Calculations on electron transport in CaTiO$_{3}$ (calcium titanate) (space group Imma) with r2SCAN + SOC yield a peak τ-scaled power factor σS²/τ at 300 K under the constraint abs(S) ≥ 100 μV K⁻¹ of 21 ×10¹⁰ W/(m K² s).
Calculations on YBO$_{3}$ (yttrium borate) (space group R$\bar{3}$c) (temp. 600 K) with r²SCAN yield a lattice thermal conductivity along the a axis of 3.4 W m⁻¹ K⁻¹, a κ$_{lat}$ (b axis) of 3.4 W m⁻¹ K⁻¹ and a c-axis phonon thermal conductivity k$_{ph}$ of 3.2 W m⁻¹ K⁻¹.
With r²SCAN, we obtain for BeCu$_{2}$SiSe$_{4}$ (space group I$\bar{4}$2m) (temp. 300 K) a lattice component of thermal conductivity (κ$_{l}$) of 8.1 W m⁻¹ K⁻¹, an isotopically pure κ$_{ph}$ of 8.2 W m⁻¹ K⁻¹, a polycrystalline lattice thermal conductivity (100 nm grain size) of 4.0 W m⁻¹ K⁻¹, a lattice thermal diffusivity of 4.3 mm²/s, a ρc_v of 1.89 MJ/(m³ K) and an anharmonic phonon line width in % of frequency (heat-capacity-weighted average) of 1.5.
Calculations on YCu$_{2}$InO$_{4}$ (yttrium copper indium oxide) (space group P$\bar{3}$m1) with r²SCAN yield a square root of the c-axis mean-square displacement (MSD) of O at 298 K of 0.075 angstrom and an rms vibrational amplitude of oxygen in a direction perpendicular to c at 298 K of 0.088 angstrom.